(211)-oriented Mg3InN surface (Pm-3m, no. 221)
functional: r2SCAN
surface energy: 1.1 J/m²

Pd6Ag3Te (P2_1/m, no. 11)
functional: r2SCAN
free path beyond which half of the heat is carried at 300 K by the Boltzmann equation in r2SCAN: 4.5 nm
share of the heat-carrying phonons' scattering that is by four-phonon collisions at 300 K by the Boltzmann equation in r2SCAN: 11.1 %

inverse perovskite Sc3InN
functional: r2SCAN
density: 4.96 g/cm³
energy above competing phases: -113 meV/atom
cohesive energy: 5.12 eV/atom
states at Fermi level: 0.47 per eV per atom

Pd2InAs (P2_1/c, no. 14)
functional: r2SCAN
calculated band gap: 0.0 eV

HfIrCu (Cmcm, no. 63)
functional: r2SCAN
shear modulus: 68 GPa
Young's modulus: 183 GPa

Pt3Au2 (R-3m, no. 166)
functional: r2SCAN
lowest plasma frequency of any direction: 4.54 eV
highest plasma frequency of any direction: 6.37 eV
resistivity times mean free path: 8.3 10⁻¹⁶ Ω m²
resistivity times mean free path, along the best axis: 6.8 10⁻¹⁶ Ω m²
resistivity times mean free path, along the worst axis: 15.4 10⁻¹⁶ Ω m²
root-mean-square Fermi velocity: 4.68 10⁵ m/s

ordered MgGe0.5Si0.5N2 (Pmn2_1, no. 31)
functional: r²SCAN+rVV10
bulk modulus: 176 GPa

antiperovskite Ce3AlN
functional: r2SCAN
share of the positive part of the expansion at 300 K that modes with a negative Grüneisen parameter cancel, by r2SCAN: 0.00 %
mean linear thermal expansion at 300 K in the full quasi-harmonic approximation by r2SCAN: 9.3 10⁻⁶/K

(001)-oriented Ba5SnI5 surface (C2/m, no. 12)
functional: r2SCAN
work function: 2.4 eV

SrSiTeO6 (P312)
functional: r2SCAN
calculated band gap: 4.3 eV

NiS3O9 (Cc, no. 9)
functional: r²SCAN+U
volume: 14 Å³ per atom

Sr2Co(SO3)3 (P-1, no. 2)
functional: r²SCAN+U
formation energy: -2.1 eV per atom

Zr2MoIn (P4/mmm, no. 123)
functional: r²SCAN, harmonic
lowest optical phonon at Γ (negative if imaginary) by r2SCAN: 117 cm⁻¹
highest phonon at Γ without the LO shift by r2SCAN: 226 cm⁻¹
lowest phonon among the waves that double the cell (negative if imaginary) by r2SCAN: 42 cm⁻¹
most imaginary phonon (negative, or 0 if there is none) by r2SCAN: 0 cm⁻¹
top of the phonon spectrum by r2SCAN: 229 cm⁻¹
mean phonon frequency by r2SCAN: 148 cm⁻¹

(100)-oriented ordered Mg0.25Zn0.75O surface (Pmn2_1, no. 31)
functional: r2SCAN
surface energy: 1.3 J/m²

Cu2ZnSiTeSe3 (P1, no. 1)
functional: r²SCAN+rVV10
volume: 22 Å³ per atom

Fe8In2Sn (C2/m, no. 12)
functional: r2SCAN
largest atomic moment: 2.84 μB
magnetisation: 1.57 T
size of the spin polarisation at Fermi level: 33 %
lead of parallel spins over the best other order: 64 meV per magnetic atom